Calculated properties

- ordered KIn0.5Ga0.5S2 [No. 7]: DFT-HSE06 (remark: doubtful: it includes the strain energy of another functional's geometry) energy of mixing from KInS2 and KGaS2 in the Pna21 structure 0.210 meV/atom